First-principles data

Compound  Space group  System  Method  Remark  Result
bare Ru(0001)  -  tricarbonyl(trimethylenemethane)ruthenium adsorbed on a full inhibitor layer of butylamine (bound by BuNH2 → C4H10N* + ½ H2; 2.5 per nm²), less one molecule per cell,, 1.57 nm² cell  rev-vdW-DF2//r2SCAN+rVV10  not checked against measurements  energy of molecular adsorption, with negative values meaning bound -3.39 eV
conversion of IrF6* + SiCl3* into IrF5* + SiCl3F* on the Si-terminated IrSi(011) slab (bulk cell with b < a < c)  -  -  optB88-vdW//rev-vdW-DF2  this method puts whole depositions too far uphill  ΔE_rxn (species adsorbed separately) -1.23 eV
Si(OSiH3)2(GeH3)-GeH3 + H2O2 reaction in water (Si–Ge bond oxidation, cluster model of SiGe under native oxide)  -  3 further explicit waters, etchant at 1 mol/L, multistep oxidation  ωB97M-V/SMD//B3LYP-D4  this method missed its lab check; ωB97M-V's barriers for Ge and SiGe are far above those from measured etch rates  gas-phase electronic contribution to the activation free energy at 25 °C -3.9 kJ/mol; solvation contribution to the Gibbs free energy of activation (implicit solvent, 25 °C) 36.6 kJ/mol; ΔZPE‡ at 25 °C 5.6 kJ/mol; thermal enthalpy part of the Gibbs energy barrier at 25 °C -6.0 kJ/mol; entropy correction (-TΔS) to the Gibbs activation energy at 25 °C 70.5 kJ/mol
hydroxylated α-cristobalite SiO2(101) (4.9 OH/nm², single silanols)  -  etch step (*O)2GeF2 + H2O(g) → (*O)GeF2(OH) + *OH (H2O breaking the Ge-O back bond; once the site has reacted with 1 HF; Ge in place of the reacting Si atom), 1.63 nm² cell  HSE06-D3(BJ)//r2SCAN+rVV10 with a CCSD(T) cluster correction  not checked against measurements  pre-reaction adsorption energy (negative = favorable) -0.36 eV; E(product) − E(separated reactants) 0.09 eV
clean (110) surface of tungsten  -  reaction MoCp2H2 → MoH(C5H5)2* + H* (MoCp2H2 = bis(cyclopentadienyl)dihydridomolybdenum) at a full inhibitor layer of (dimethylamino)trimethylsilane (bound by SiMe3(NMe2) → SiC5H14N* + ½ H2; 2.0 per nm²), less one molecule per cell,, 1.48 nm² cell  r2SCAN+rVV10  not checked against measurements; from a constrained structure, not a true saddle  transition-state level, with the zero of energy at the separated reactants -4.16 eV; energy barrier with respect to the adsorbed state 0.25 eV; TS energy on the inhibited surface relative to that on the uninhibited surface, each at its best site 0.90 eV
heterophase boundary joining fcc Cu(111) to C40-structured VSi2(0001)  -  listed from the bottom up, matched at 3:1 surface cells, strained by up to 1.7%, close-packed rows parallel  r2SCAN  an idealized interface  interlayer distance, lower Cu to upper VSi2 2.07 Å; minimum Cu-Si interatomic distance, lower Cu to upper VSi2 2.45 Å; minimum Cu-V interatomic distance, lower Cu to upper VSi2 2.62 Å
diamond cubic silicon  No. 227  As_Si–Cl_i center, charge 0, Cs symmetry, local vibrational mode: the only one, mainly a stretch of Si-Cl  r2SCAN  -  ν_harm 547 cm⁻¹; harmonic frequency calculated in the 64-atom host supercell with one k-point 551 cm⁻¹; harmonic wavenumber (³⁷Cl in place of ³⁵Cl at the defect's Cl) 542 cm-1; ω_harm (²⁸Si → ³⁰Si at one Si 2.06 Å from defect Cl) 540 cm⁻¹
amorphous InGaZnO4 of low density (5.53 g/cm³)  -  Zn atom (neighbours O at 1.84, 1.93 and 1.95 Å; nearest metal In at 3.05 Å; 2.24 Å from the defect) at an O vacancy (charge +2; the missing O was bonded to 2 In, 1 Ga and 1 Zn; nearest metals Zn at 2.2 Å, In at 2.5 Å, In at 2.6 Å, Ga at 3.0 Å and Ga at 3.3 Å)  r2SCAN  such values missed their lab check; a learned potential made the glass; includes a lasting rearrangement of the glass  ⁶⁷Zn quadrupolar coupling constant C_Q 47.8 MHz; ηQ 0.59
bare TiN(100) slab  -  reaction RuCp2 → C10H9Ru* + H* (by C-H scission, on the surface's metal atoms; RuCp2 = bis(cyclopentadienyl)ruthenium) at a full inhibitor layer of acetic acid (bound by AcOH → C2H3O2* + ½ H2; 5.6 per nm²), less one molecule per cell,, 1.78 nm² cell, gas at 10 Pa  transition-state theory on r2SCAN+rVV10  not checked against measurements; from a constrained structure, not a true saddle; with estimated vibrations  Ea(from adsorbed state, 250 °C) in the Arrhenius rate law 1.44 eV; base-10 logarithm of the Arrhenius A factor for reaction from the adsorbed precursor state in s⁻¹ at 250 °C 12.8; log10 of the first-order rate constant for reaction of the adsorbed species, in s⁻¹, at 250 °C -1.1; log10 γ (γ = reaction probability per collision) at 250 °C -7.8
isolated Ru atom adsorbed on Cu(100) covered by two pseudomorphic Co overlayers  -  -  r2SCAN+rVV10  not checked against measurements; the added element's arrangement is assumed  Ed (hopping, easiest direction) 0.896 eV; exchange diffusion barrier with a surface atom 1.459 eV
(Mg, Zr)-codoped w-AlN with Mg on 16.7% and Zr on 16.7% of cation sites  -  (0001) film at +1% biaxial strain, one quasi-random Al32Mg8Zr8N48 cell  LDA  not checked against measurements  open-circuit LA velocity along c, vL^D 8.32 km s⁻¹
amorphous SiOCN with 11% H (modelled as Si40O40N18C10H14)  -  reaction Si-C + HF → Si-F + H-C of one molecule with one Si-C bond, at one 1.98 Å bond picked for a low product, with the attacked Si bonded to 3 O and 1 C, and the leaving C to 2 H and 2 Si at angles of 101°, 102° and 140° to the bond  rev-vdW-DF2 on r2SCAN+rVV10 geometries  not checked against measurements; the glass is a bond-switching model  energy of the unreacted molecule adjacent to the bond vs. the isolated molecule and guest-free glass -0.51 eV
C adatom overlayer on Ni/Si-terminated NiSi(111)  -  1.16 nm² cell  r2SCAN+rVV10//rev-vdW-DF2  not checked against measurements  average formation energy per adsorbate at a coverage of 0.9 nm⁻², relative to gas-phase CH4 and H2 1.93 eV; average formation energy per adsorbate at a coverage of 5.2 nm⁻², relative to gas-phase CH4 and H2 2.05 eV
removal of OH from gaseous SnCl(OH)3 to leave SnCl(OH)2  -  -  PBE0-D3(BJ)//ωB97X-D3(BJ)  not checked against measurements  bond cleavage energy at 0 K 3.52 eV
dissociation of adsorbed cyclo[C(CH2CH3)(SiI)CHCHCHCH] into adsorbed EtCp and SiI on the Si-terminated (111) surface of CoSi2  -  -  harmonic transition-state theory on optB88-vdW//rev-vdW-DF2  the same calculation in rev-vdW-DF2 missed its lab check on barriers  log10(kf/s⁻¹) at 200 °C 5.3; log10(kf/s⁻¹) at 300 °C 6.9; log10(kf/s⁻¹) at 400 °C 8.1; log10 of the reverse rate coefficient in s⁻¹ per surface site at 300 °C, for unit coverages of the reacting species 6.2
bare (001)-oriented monoclinic HfO2 surface  -  ordered monolayer of the sulfonic acid C18H38O3S (R-SO3H → RSO3* + H*, R = octadecyl, H* on a surface anion)  rev-vdW-DF2  not checked against measurements; a small difference, which magnifies errors; at one density or more, includes a rearrangement of the surface  incremental reaction energy per added molecule (2.53 → 3.79 nm⁻², negative if exothermic) -4.3 eV
adsorbed Ir cluster of size n = 5 on Ag(111)  -  unreacted with the surface  PBEsol  the same calculation in r2SCAN+rVV10 missed its lab check; rests on an intact structure that is metastable against reacting with the surface; the program warned about an electronic state  energy of the heaped or upright form less the flat-lying form 0.31 eV
monoclinic gallium oxide  -  Mg_Ga–N_O center, in its lowest form at each charge  DD-r2SCAN  the supercell may bias an open shell's anisotropy; not checked against measurements  minimum eigenvalue of the elastic dipole tensor P(q = +3), electron chemical potential at the VBM (positive for a defect that expands the host) 6.5 eV; middle eigenvalue of the elastic dipole tensor, charge state +3, EF at the valence band maximum (positive for lattice expansion) 15.6 eV; elastic dipole tensor, max. principal value (q = +3, EF at VBM, > 0 for expansion) 24.9 eV
hydrolysis of Si(OH)F2–OSiH3 (a cluster mimicking SiO2) at the Si–O bond promoted by H2SO4(aq)  -  3 further explicit waters, etchant at 1 mol/L, its parts already together, associative path  ωB97M-V/C-PCM//B3LYP-D4  this method missed its lab check  Gibbs free energy change from the separated reactants to the product complex at 25 °C 36.6 kJ/mol
β-Si3N4(0001) with 6.0 NH2 and 6.0 NH per nm²  -  etch step (*N)SnF3 + HCl(g) → *NH + SnClF3(g) (HCl breaking the last Sn-N back bond; once the site has reacted with 2 HF; Sn in place of the reacting Si atom; the site also has a dative bond to *NH; the site also has a dative bond to *NH2), 1.50 nm² cell  r2SCAN+rVV10  this method missed its lab check on barriers; a higher saddle may lie on the way; the saddle covers only a later part of the step  reaction barrier measured from the adsorbed initial state 0.77 eV; transition-state energy minus the sum of the isolated reactant energies 0.19 eV; ΔE_overall (maximum of later-state minus earlier-state energy, incl. desorption) 2.11 eV
Co(Me-amd) adsorbed on Co/Si-terminated CoSi(100)  -  Me-amd: N,N'-dimethylacetamidinate  optB88-vdW//rev-vdW-DF2  the same calculation in rev-vdW-DF2 missed its lab check  ΔEf [Co(s), CH4(g), NH3(g), H2(g) reference] 3.03 eV
cubic SrTiO3  Pm-3m  Mo on Ti's site, in the growth that favours it most, with chemical potentials relative to the elements of -0.19 eV for Mo and -4.26 eV for Ti  r2SCAN with HSE06 band edges  not checked against measurements  defect formation energy of the +2 charge state for EF at the valence band edge -5.34 eV; defect formation energy of the 0 charge state for EF at the valence band edge 0.06 eV; defect formation energy of the -1 charge state for EF at the valence band edge 2.91 eV; formation energy with the Fermi level at midgap -2.01 eV
1T-PtS2 monolayer, free-standing, with adjacent upper-face and lower-face S vacancies at minimum separation and one Ta atom  -  -  RPBE on r2SCAN+rVV10 geometries  the same calculation in r2SCAN+rVV10 missed its lab check; may not be converged; the empty opening is metastable  ETS − E_free atom for penetration through the sheet -5.58 eV
monoclinic HfO2, space group P21/c, doped with barium (3.12% of cation sites) and containing 1.56% compensating oxygen vacancies  -  clamped to the polar phase's (111) plane at +3% biaxial strain, in its own lowest orientation, one quasi-random Hf31BaO63 cell  r2SCAN+rVV10  not checked against measurements  average clamped static dielectric constant 18.7; static relative permittivity perpendicular to the film plane, strain held fixed, long axis inclined about 55° and twofold axis about 55° to the normal, the normal within the obtuse monoclinic angle 19.3; orientationally averaged ε∞ 4.67; lowest principal static κ at fixed strain 15.4; middle principal static relative permittivity at fixed strain 19.6; largest eigenvalue of the static dielectric tensor at fixed strain 21.0